{"compound": "hexagonal La2O3", "space_group": "P-3m1", "system": "Hf on La's site next to interstitial O, charge 0, spin 1/2, about Cs symmetry, nucleus: La with 7 O at 2.28 to 2.78 Å, 5.49 Å from the atom with the most spin", "method": "r2SCAN on HSE06 geometries", "remark": "this charge is never the stable one; the isotropic part lacks core polarization", "A_iso(¹³⁹La) [MHz]": 6.39, "b(¹³⁹La) (A∥ = a_iso + 2b) [MHz]": 0.83}